First-principles data

an isolated pair of neutral K and Ir atoms, lowest electronic state found, relative to the separate atoms
functional: scalar-relativistic CCSD(T)
remark: not checked against measurements; lacks spin-orbit coupling, which matters here
interaction energy (1 Å apart): 140.1 eV
interaction energy (1.1 Å apart): 87.83 eV
interaction energy (1.2 Å apart): 55.49 eV
interaction energy (1.3 Å apart): 34.84 eV
interaction energy (1.4 Å apart): 21.52 eV
interaction energy (1.5 Å apart): 12.97 eV

isolated Mn⁰–Kr⁰ atom pair, lowest electronic state found, relative to the separated-atom limit
functional: scalar-relativistic PBE0
remark: not checked against measurements
interaction energy (2 Å apart): 2.978 eV
interaction energy (2.2 Å apart): 1.703 eV
interaction energy (2.4 Å apart): 1.042 eV
interaction energy (2.6 Å apart): 0.657 eV
interaction energy (2.8 Å apart): 0.412 eV
interaction energy (3 Å apart): 0.254 eV

isolated Ge⁰–Rh⁰ atom pair, lowest electronic state found, relative to the separated-atom limit
functional: scalar-relativistic PBE0
remark: not checked against measurements
interaction energy (1.3 Å apart): 35.35 eV
interaction energy (1.4 Å apart): 20.23 eV
interaction energy (1.5 Å apart): 10.73 eV
interaction energy (1.6 Å apart): 4.781 eV
interaction energy (1.8 Å apart): -1.096 eV
interaction energy (2 Å apart): -2.941 eV

an isolated pair of neutral Fe and Au atoms, lowest electronic state found, relative to the separate atoms
functional: scalar-relativistic CCSD(T)
remark: not checked against measurements
interaction energy (1.4 Å apart): 27.17 eV
interaction energy (1.5 Å apart): 17.17 eV
interaction energy (1.6 Å apart): 10.25 eV
interaction energy (1.8 Å apart): 2.763 eV
interaction energy (2 Å apart): -0.390 eV
interaction energy (2.2 Å apart): -1.587 eV

an isolated pair of neutral Ru and Hg atoms, lowest electronic state found, relative to the separate atoms
functional: scalar-relativistic CCSD(T)
remark: not checked against measurements
interaction energy (0.4 Å apart): 7957.3 eV
interaction energy (1 Å apart): 279.2 eV
interaction energy (1.1 Å apart): 179.0 eV
interaction energy (1.2 Å apart): 117.4 eV
interaction energy (1.3 Å apart): 77.82 eV
interaction energy (1.4 Å apart): 51.77 eV

isolated Cd⁰–Hf⁰ atom pair, lowest electronic state found, relative to the separated-atom limit
functional: scalar-relativistic LDA
remark: not checked against measurements; lacks spin-orbit coupling, which matters here
interaction energy (1.1 Å apart): 158.0 eV
interaction energy (1.2 Å apart): 102.4 eV
interaction energy (1.3 Å apart): 67.15 eV
interaction energy (1.4 Å apart): 44.35 eV
interaction energy (1.5 Å apart): 29.50 eV
interaction energy (1.6 Å apart): 19.75 eV

isolated Ti⁰–W⁰ atom pair, lowest electronic state found, relative to the separated-atom limit
functional: scalar-relativistic PBE0
remark: not checked against measurements; lacks spin-orbit coupling, which matters here
interaction energy (1 Å apart): 125.4 eV
interaction energy (1.1 Å apart): 74.36 eV
interaction energy (1.2 Å apart): 43.39 eV
interaction energy (1.3 Å apart): 24.34 eV
interaction energy (1.4 Å apart): 12.82 eV
interaction energy (1.5 Å apart): 5.962 eV

isolated Al⁰–Rh⁰ atom pair, lowest electronic state found, relative to the separated-atom limit
functional: scalar-relativistic PBE0
remark: not checked against measurements
interaction energy (0.5 Å apart): 1109.9 eV
interaction energy (0.6 Å apart): 630.4 eV
interaction energy (0.7 Å apart): 380.9 eV
interaction energy (0.8 Å apart): 238.5 eV
interaction energy (0.9 Å apart): 150.8 eV
interaction energy (1 Å apart): 94.44 eV

isolated He⁰–Zn⁰ atom pair, lowest electronic state found, relative to the separated-atom limit
functional: scalar-relativistic PBE0
remark: not checked against measurements
interaction energy (0.6 Å apart): 79.69 eV
interaction energy (0.7 Å apart): 48.95 eV
interaction energy (0.8 Å apart): 30.50 eV
interaction energy (0.9 Å apart): 19.33 eV
interaction energy (1 Å apart): 12.55 eV
interaction energy (1.1 Å apart): 8.409 eV

isolated Zn⁰–Pb⁰ atom pair, lowest electronic state found, relative to the separated-atom limit
functional: scalar-relativistic PBE0
remark: not checked against measurements
interaction energy (0.8 Å apart): 529.9 eV
interaction energy (0.9 Å apart): 329.8 eV
interaction energy (1 Å apart): 208.7 eV

isolated Hf⁰–Bi⁰ atom pair, lowest electronic state found, relative to the separated-atom limit
functional: scalar-relativistic CCSD(T)
remark: not checked against measurements; lacks spin-orbit coupling, which matters here
interaction energy (2 Å apart): 3.591 eV
interaction energy (2.2 Å apart): -0.435 eV
interaction energy (2.4 Å apart): -1.991 eV

isolated Ti⁰–I⁰ atom pair, lowest electronic state found, relative to the separated-atom limit
functional: scalar-relativistic r²SCAN
remark: not checked against measurements; r2SCAN's free Ti atom has a configuration that isn't the lowest in CCSD(T)
interaction energy (1 Å apart): 180.4 eV
interaction energy (1.1 Å apart): 120.3 eV
interaction energy (1.2 Å apart): 80.18 eV
interaction energy (1.3 Å apart): 54.67 eV
interaction energy (1.4 Å apart): 36.85 eV
interaction energy (1.5 Å apart): 24.61 eV

an isolated pair of neutral Cl and Pb atoms, lowest electronic state found, relative to the separate atoms
functional: scalar-relativistic MP2
remark: not checked against measurements; lacks spin-orbit coupling, which matters here
interaction energy (1 Å apart): 166.8 eV
interaction energy (1.1 Å apart): 110.4 eV
interaction energy (1.2 Å apart): 73.74 eV
interaction energy (1.3 Å apart): 49.03 eV
interaction energy (1.4 Å apart): 32.02 eV
interaction energy (1.5 Å apart): 20.24 eV

an isolated pair of neutral He and Te atoms, lowest electronic state found, relative to the separate atoms
functional: scalar-relativistic ωB97M-V
remark: not checked against measurements
interaction energy (1.4 Å apart): 4.061 eV
interaction energy (1.5 Å apart): 2.896 eV
interaction energy (1.6 Å apart): 2.184 eV
interaction energy (1.8 Å apart): 1.490 eV
interaction energy (2 Å apart): 1.151 eV
interaction energy (2.2 Å apart): 0.615 eV

isolated Li⁰–Cd⁰ atom pair, lowest electronic state found, relative to the separated-atom limit
functional: scalar-relativistic CCSD(T)
remark: not checked against measurements
interaction energy (0.8 Å apart): 76.69 eV
interaction energy (0.9 Å apart): 49.24 eV
interaction energy (1 Å apart): 32.18 eV
interaction energy (1.1 Å apart): 21.60 eV
interaction energy (1.2 Å apart): 14.93 eV
interaction energy (1.3 Å apart): 10.58 eV

isolated N⁰–Ba⁰ atom pair, lowest electronic state found, relative to the separated-atom limit
functional: scalar-relativistic r²SCAN
remark: not checked against measurements
interaction energy (0.5 Å apart): 783.0 eV
interaction energy (0.6 Å apart): 447.1 eV
interaction energy (0.7 Å apart): 272.0 eV
interaction energy (0.8 Å apart): 171.0 eV
interaction energy (0.9 Å apart): 106.5 eV
interaction energy (1 Å apart): 64.47 eV

an isolated pair of neutral B and Fe atoms, lowest electronic state found, relative to the separate atoms
functional: scalar-relativistic CCSD(T)
remark: not checked against measurements
interaction energy (0.1 Å apart): 9350.3 eV
interaction energy (0.125 Å apart): 6534.9 eV
interaction energy (0.15 Å apart): 4781.4 eV
interaction energy (0.2 Å apart): 2758.6 eV
interaction energy (0.25 Å apart): 1699.2 eV
interaction energy (0.3 Å apart): 1106.4 eV

an isolated pair of neutral Sr and Pt atoms, lowest electronic state found, relative to the separate atoms
functional: scalar-relativistic LDA
remark: not checked against measurements
interaction energy (0.35 Å apart): 10017.0 eV
interaction energy (0.4 Å apart): 6897.0 eV
interaction energy (0.45 Å apart): 4845.4 eV
interaction energy (0.5 Å apart): 3432.9 eV
interaction energy (0.6 Å apart): 1833.1 eV
interaction energy (0.7 Å apart): 1059.0 eV

isolated H⁰–Si⁰ atom pair, lowest electronic state found, relative to the separated-atom limit
functional: scalar-relativistic LDA
remark: not checked against measurements
interaction energy (0.6 Å apart): 34.28 eV
interaction energy (0.7 Å apart): 20.24 eV
interaction energy (0.8 Å apart): 11.16 eV
interaction energy (0.9 Å apart): 5.331 eV
interaction energy (1 Å apart): 1.633 eV
interaction energy (1.1 Å apart): -0.679 eV

an isolated pair of neutral P and Kr atoms, lowest electronic state found, relative to the separate atoms
functional: scalar-relativistic PBE0
remark: not checked against measurements
interaction energy (1.8 Å apart): 5.182 eV
interaction energy (2 Å apart): 2.883 eV
interaction energy (2.2 Å apart): 1.959 eV
interaction energy (2.4 Å apart): 1.487 eV
interaction energy (2.6 Å apart): 0.822 eV
interaction energy (2.8 Å apart): 0.444 eV

isolated Re⁰–Au⁰ atom pair, lowest electronic state found, relative to the separated-atom limit
functional: scalar-relativistic ωB97M-V
remark: not checked against measurements
interaction energy (0.45 Å apart): 7780.9 eV
interaction energy (0.5 Å apart): 5437.7 eV
interaction energy (0.6 Å apart): 2776.1 eV
interaction energy (0.7 Å apart): 1533.0 eV
interaction energy (0.8 Å apart): 883.4 eV
interaction energy (0.9 Å apart): 524.7 eV

an isolated pair of neutral Lu and W atoms, lowest electronic state found, relative to the separate atoms
functional: scalar-relativistic r²SCAN
remark: not checked against measurements; lacks spin-orbit coupling, which matters here
interaction energy (1.1 Å apart): 153.2 eV
interaction energy (1.2 Å apart): 93.32 eV
interaction energy (1.3 Å apart): 57.17 eV
interaction energy (1.4 Å apart): 34.52 eV
interaction energy (1.5 Å apart): 20.41 eV
interaction energy (1.6 Å apart): 11.80 eV

isolated Ar⁰–La⁰ atom pair, lowest electronic state found, relative to the separated-atom limit
functional: scalar-relativistic CCSD(T)
remark: not checked against measurements
interaction energy (0.4 Å apart): 3200.3 eV
interaction energy (0.45 Å apart): 2334.8 eV
interaction energy (0.5 Å apart): 1743.6 eV
interaction energy (0.6 Å apart): 996.1 eV
interaction energy (0.7 Å apart): 604.3 eV
interaction energy (0.8 Å apart): 391.7 eV

isolated Cr⁰–Ag⁰ atom pair, lowest electronic state found, relative to the separated-atom limit
functional: scalar-relativistic r²SCAN
remark: not checked against measurements
interaction energy (0.6 Å apart): 1017.2 eV
interaction energy (0.7 Å apart): 563.7 eV
interaction energy (0.8 Å apart): 328.9 eV
interaction energy (0.9 Å apart): 201.1 eV
interaction energy (1 Å apart): 127.0 eV
interaction energy (1.1 Å apart): 81.97 eV

isolated Se⁰–Ba⁰ atom pair, lowest electronic state found, relative to the separated-atom limit
functional: scalar-relativistic ωB97M-V
remark: not checked against measurements
interaction energy (2.2 Å apart): -1.665 eV
interaction energy (2.4 Å apart): -3.250 eV

an isolated pair of neutral Li and W atoms, lowest electronic state found, relative to the separate atoms
functional: scalar-relativistic CCSD(T)
remark: not checked against measurements; lacks spin-orbit coupling, which matters here
interaction energy (1.3 Å apart): 8.130 eV
interaction energy (1.4 Å apart): 5.628 eV
interaction energy (1.5 Å apart): 4.168 eV
interaction energy (1.8 Å apart): 0.562 eV
interaction energy (2 Å apart): -0.631 eV

an isolated pair of neutral K and V atoms, lowest electronic state found, relative to the separate atoms
functional: scalar-relativistic Hartree-Fock
remark: not checked against measurements
interaction energy (0.5 Å apart): 902.6 eV
interaction energy (0.6 Å apart): 536.0 eV
interaction energy (0.7 Å apart): 321.3 eV
interaction energy (0.8 Å apart): 195.2 eV
interaction energy (0.9 Å apart): 125.7 eV
interaction energy (1 Å apart): 85.86 eV

an isolated pair of neutral Li and Na atoms, lowest electronic state found, relative to the separate atoms
functional: scalar-relativistic r²SCAN
remark: not checked against measurements
interaction energy (0.05 Å apart): 6909.6 eV
interaction energy (0.07 Å apart): 4444.6 eV
interaction energy (0.1 Å apart): 2684.4 eV
interaction energy (0.125 Å apart): 1902.0 eV
interaction energy (0.15 Å apart): 1403.6 eV
interaction energy (0.2 Å apart): 829.9 eV

isolated Te⁰–Xe⁰ atom pair, lowest electronic state found, relative to the separated-atom limit
functional: scalar-relativistic r²SCAN
remark: not checked against measurements
interaction energy (0.35 Å apart): 10051.5 eV
interaction energy (0.4 Å apart): 7052.1 eV
interaction energy (0.45 Å apart): 5068.4 eV
interaction energy (0.5 Å apart): 3743.2 eV
interaction energy (0.6 Å apart): 2091.5 eV
interaction energy (0.7 Å apart): 1252.9 eV

an isolated pair of neutral Xe atoms, lowest electronic state found, relative to the separate atoms
functional: scalar-relativistic Hartree-Fock
remark: the same calculation in r2SCAN missed its lab check on noble gases' repulsion below 80 eV
interaction energy (1.4 Å apart): 96.79 eV
interaction energy (1.5 Å apart): 72.18 eV
interaction energy (1.6 Å apart): 54.68 eV
interaction energy (1.8 Å apart): 32.25 eV
interaction energy (2 Å apart): 19.58 eV
interaction energy (2.2 Å apart): 11.65 eV

an isolated pair of neutral I and Ba atoms, lowest electronic state found, relative to the separate atoms
functional: scalar-relativistic PBE0
remark: not checked against measurements
interaction energy (0.35 Å apart): 10468.7 eV
interaction energy (0.4 Å apart): 7275.4 eV
interaction energy (0.45 Å apart): 5209.5 eV
interaction energy (0.5 Å apart): 3807.7 eV
interaction energy (0.6 Å apart): 2094.0 eV
interaction energy (0.7 Å apart): 1269.6 eV

isolated Cl⁰–Ge⁰ atom pair, lowest electronic state found, relative to the separated-atom limit
functional: scalar-relativistic PBE0
remark: not checked against measurements
interaction energy (1.1 Å apart): 57.03 eV
interaction energy (1.2 Å apart): 36.20 eV
interaction energy (1.3 Å apart): 21.96 eV
interaction energy (1.4 Å apart): 12.39 eV
interaction energy (1.5 Å apart): 6.054 eV
interaction energy (1.6 Å apart): 1.930 eV